Calculated properties

the aqueous cleavage of the Ge-O bond of GeH(SiH3)2-OH (a cluster model of SiGe) by HF2⁻ (3 further explicit waters, etchant at 1 mol/L, an alternative to the lowest path found, associative path) was studied in PBE0-D3(BJ)/SMD//B3LYP-D4 (remark: this method missed its lab check; rough, as a constrained structure stands in for a saddle), where its Δ‡G at 25 °C (greatest increase from the reactants or any preceding local minimum) equals 52.3 kJ/mol.
Within ωB97X-D3(BJ), the reactant complex of the gas-phase silylation MoO2(acac)2 + SiH2Cl2 → MoO2(SiHCl2)(acac) + Hacac (singlet; Hacac: acetylacetone (enol), acac: acetylacetonate) is found to have a H–O distance (bond formed in the reaction) of 2.74 Å and a H–O Mayer BO (bond made in the reaction) of 0.00.
Within r2SCAN, C<sub>N</sub>–C<sub>N</sub> in wurtzite aluminium nitride (charge +3, Cs symmetry, local vibrational mode: the only one, mainly a stretch of C-C) is found to have a harmonic vibrational frequency shift on substituting ¹³C for both ¹²C atoms of the defect of -56.0 cm^-1.
Within DD-PBE0 on r²SCAN geometries, interstitially incorporated Rh in amorphous La<sub>2</sub>Si<sub>2</sub>O<sub>7</sub> (charge state q = 0, lowest-energy site per supercell, averaged over supercells) (remark: not checked against measurements; a learned potential made the glass) is found to have a formation energy with μ_Rh set to the energy of an isolated Rh atom of -2.15 eV.
Within r2SCAN, P42/nmc tetragonal ZrO<sub>2</sub>, Eu on 6.25% of cation sites, compensating O vacancies on 1.56% of O sites (zero pressure, one Zr<sub>30</sub>Eu<sub>2</sub>O<sub>63</sub> SQS) (remark: not checked against measurements) is found to have an average high-frequency dielectric constant ε<sub>∞</sub> of 5.03.
Within r2SCAN, interstitial Mo in alpha-Al2O3 (R-3c) (net spin 3 μB at charge +3 and 2 μB at charge +2) (remark: the same atoms are lower as another defect; such energies were too low in their lab check) is found to have a photon energy of vertical emission on electron capture at charge +3, if radiative of 3.63 eV, an optical ionization energy (vertical) for electron detrapping from charge +2 of 6.30 eV, a classical (Franck-Condon) emission energy for radiative hole capture at charge +2 of 0.85 eV and an E<sub>abs</sub> for hole photoemission to the valence band from q = +3 (vertical) of 3.52 eV.
Within a collision-limit estimate on r²SCAN-D4//PBE0-D3(BJ), the gas-phase reaction CuCp(PMe3) → CuCp + PMe3 (remark: not checked against measurements) is found to have a log10 of an upper bound on the high-pressure rate constant in s⁻¹ at 200 °C of -10.7, a log10 of an upper bound on the high-pressure rate constant in s⁻¹ at 300 °C of -5.7 and a log10 of an upper bound on the high-pressure rate constant in s⁻¹ at 400 °C of -2.3.
a shorted FeCAP made of (001)-oriented Pca21 Hf<sub>0.5</sub>Zr<sub>0.5</sub>O<sub>2</sub> and (111)-oriented, tantalum-terminated TaN electrodes (monodomain ordered-alloy film 8 cation layers thick, rock-salt TaN strained into registry with it, atomically sharp interfaces, cubic fluorite taken as zero polarization, O added to the top interface at 1/2 per outermost cation, P<sub>up</sub> state (toward the top electrode)) was studied in PBEsol on r²SCAN+rVV10 geometries (remark: not checked against measurements; an electrode reconstructed; an electrode reconstructed in the reference capacitor; includes any change in the interface's reconstruction), where its relative formation energy ΔE<sub>f</sub> (stoichiometric interface as zero, O<sub>2</sub> reservoir at 0 K, uncorrected) equals -4.49 eV per O added.
Within PBE0-D3(BJ)//ωB97X-D3(BJ), the gas-phase dissociation SbCl2(OSiMe3) → SbCl2 + OSiMe3 (remark: not checked against measurements) is found to have a dissociation energy at 0 K of 3.72 eV.
Be<sub>Zr</sub> in monoclinic zirconium oxide (total magnetic moment 1 μB for q = -1 and 0 μB for q = -2) was studied in HISS (remark: it has rearranged away from the named sites; one charge is never the lowest (negative U); such barriers missed their lab check, and real ones can be far lower), where its electron capture barrier E<sub>b</sub> (classical, CCD, initial charge state q = -1) equals 1.53 eV and its Marcus barrier height for electron trapping at the defect with charge -1 equals 1.74 eV.
The etch step *GaF + HF(g) → *GaF-F + H (on 1 As) (HF splitting its H-F bond; once the site has reacted with 1 HF) on (110) face of In<sub>0.5</sub>Ga<sub>0.5</sub>As with no preadsorbed species (computational cell spanning 1.46 nm² in the surface plane) was studied in HSE06-D3(BJ)//r²SCAN+rVV10 (remark: not checked against measurements; a higher saddle may lie on the way; the alloy is an ordered stand-in), where its activation barrier relative to the adsorbed reactants equals 1.19 eV, its saddle-point energy relative to the separated-reactant asymptote equals 0.20 eV and its reverse barrier equals 0.28 eV.
gaseous TiHCl3 (name: trichlorohydridotitanium) was studied in binary-encounter-Bethe (BEB) theory on G0W0 levels//ωB97X-D3(BJ) (remark: not checked against measurements), where its σ<sub>max</sub> (total electron-impact ionization) equals 13.7 Å² and its incident electron energy at maximum ionization cross section equals 71 eV.
Mg<sub>i</sub> in zinc-blende cadmium(II) telluride (F-43m) (using elemental reference phases for the atomic chemical potentials) was studied in r²SCAN+rVV10 with HSE06 band edges (remark: a lower state may be missing; not checked against measurements), where its formation energy (E<sub>F</sub> = E<sub>g</sub>/2) equals -0.29 eV and its thermodynamically stable charge state at E<sub>F</sub> = E<sub>VBM</sub> + E<sub>g</sub>/2 equals 2 e.
(0001)-oriented wurtzite Al<sub>0.86</sub>B<sub>0.14</sub>N between short-circuited nitrogen-terminated NbN(111) electrodes (8 cation layers thick, ordered alloy with zigzag minority-cation chains, rock-salt NbN strained to match the film, single domain) was studied in PBEsol on r²SCAN+rVV10 geometries (remark: the same calculation in r2SCAN+rVV10 missed its lab check; an electrode reconstructed; an interface reacted; includes any change in the interface's bonding), where its n-type Schottky barrier for P away from the electrode relative to P toward it equals 0.94 eV.
a single Au adatom on Al(111) under 3% of biaxial tension was studied in r²SCAN+rVV10 (remark: not checked against measurements), where its E<sub>a</sub> for hopping along the fast-diffusion direction equals 0.108 eV and its exchange diffusion barrier with a surface atom equals 0.427 eV.
Within HSE06, Si_Al near the a-Al<sub>2</sub>O<sub>3</sub>/a-SiO<sub>2</sub> interface (at a depth of 4.9 Å in amorphous Al<sub>2</sub>O<sub>3</sub> from interface 2, 5-fold coordinated by O) (remark: one site in one model; a metastable level; includes a wider rearrangement of the stack; not converged with the cell's size; this method missed its lab check) is found to have a (0/-1) charge transition level above the a-Al<sub>2</sub>O<sub>3</sub> VBM of 4.38 eV, a thermodynamic transition level (0/-1), energy below the conduction band minimum of amorphous Al<sub>2</sub>O<sub>3</sub> of 1.06 eV, a (0/-1) charge transition level above the a-SiO<sub>2</sub> VBM of 4.87 eV and a thermodynamic transition level (0/-1), energy below the conduction band minimum of amorphous SiO<sub>2</sub> of 2.60 eV.
A surface Ni atom (bonded to 4 Si, and to N of the adsorbate; 0.4 Å above the adsorbate-free surface's top heavy atom) beside intact adsorbed Ta(NMe2)5 on pristine (010) facet of Pnma NiSi (smallest lattice constant b) (0.44 nm⁻² coverage) was studied in RPBE ΔSCF on r²SCAN+rVV10 geometries (remark: its lab check passed, but had no case like this; the thin slab distorts; the surface is metastable, as it has a lower form; its calibration, in a metal, may not carry over; at best metastable, as a reacted form is lower), where its Ni 2p3/2 core-level binding energy (CLBE, Fermi-level reference, aligned to one measured peak) equals 852.89 eV.
F<sub>O</sub>–Ga<sub>Sn</sub> in rutile tin(IV) oxide (charge +1, spin 1/2, about Cs symmetry, nucleus: Sn with 6 O at 2.02 to 2.21 Å, 2.21 Å from the atom with the most spin) was studied in HSE06, where its integrated spin magnetization in the atom's Voronoi volume equals -0.006 electrons, its local s-channel spin population (PAW-sphere projection) equals -0.003 electrons, its spin-up minus spin-down p occupation in the atom's PAW sphere equals -0.006 electrons, its atomic d spin population ρ<sub>d</sub> (PAW sphere) equals -0.003 electrons and its f-electron spin density integrated over the atomic PAW sphere equals 0.001 electrons.
Within r²SCAN on HSE06 geometries, F<sub>O</sub>–H<sub>i</sub> in ferroelectric orthorhombic hafnium dioxide (charge -1, spin 1/2, on the O site with 3 Hf at a mean 2.10 Å, about C1 symmetry, nucleus: O with 3 Hf at 2.04 to 2.14 Å and 1 H at 2.31 Å, 2.14 Å from the atom with the most spin) (remark: this charge is never the stable one; the electron may be partly the host's own) is found to have an e²qQ/h for ¹⁷O of 1.64 MHz and an integrated spin magnetization in the atom's Voronoi volume of 0.069 electrons.
Within PBEsol ΔSCF on r²SCAN+rVV10 geometries, a surface O atom (bonded to H and Zn, and to Sn of the adsorbate; 0.7 Å above the adsorbate-free surface's top heavy atom) beside the adsorbed product of the step O-H* + Sn(OMe)4 → O-Sn(OMe)3* + MeOH on (0001)-oriented wurtzite-phase ZnO, surface-hydroxylated to 5.6 bridging OH groups/nm² (0.92 nm⁻² coverage) (remark: its lab check passed, but had no case like this; the slab has an unscreened polarization field; the slab's own field lowers the top's lines by roughly 0.2 eV against the substrate's; the product may have lower forms) is found to have a binding energy E<sub>b</sub> of the oxygen 1s level with respect to the vacuum level of the surface without adsorbates (calibrated to one measured line) of 535.20 eV and an O 1s binding energy shift relative to the substrate peak of 1.68 eV.
Within r2SCAN, Cr<sub>Ti</sub> in cubic titanium(III) nitride (TiN) (Fm-3m) is found to have a q<sub>Bader</sub>(Cr) of 1.55 e, a Cr site moment, m(Cr) of 2.32 μ_B and a d<sub>min</sub>(Cr-N) of 2.09 Å.
Within r²SCAN-D4//rev-vdW-DF2, solid Gd(C12H22NO2)3 (C12H22NO2 has SMILES CCC(C=C([O-])C(C)(C)C)=NCCOC) (molecular crystal, SG P-1, 2 f.u./primitive cell, hypothetical packing modeled on the Nd analog) (remark: the same calculation in rev-vdW-DF2 missed its lab check on differences between like compounds) is found to have an enthalpy of sublimation at 298 K of 158.2 kJ/mol.
O<sub>i</sub> in antimonselite (antimony(III) selenide) was studied in r²SCAN+rVV10 with HSE06 band edges (remark: a lower state may be missing), where its most positive thermodynamically stable charge state equals 2 e and its lowest value of q among the stable charge states equals -2 e.
Within transition-state theory on RPBE//r²SCAN+rVV10, the reaction I* + H* → HI(g) (recombinative desorption) at the two atoms of one dimer (Ge-I and Sn-H) on (001)-(2×1) surface of Ge, clean away from the reaction site (cell cross-section 2.56 nm² parallel to the surface) (remark: r2SCAN+rVV10 missed its lab check on barriers) is found to have a log10 k (k in s⁻¹) at 300 °C of 3.3, a log10 k (k in s⁻¹) at 400 °C of 4.8 and a log10 k (k in s⁻¹) at 500 °C of 5.9.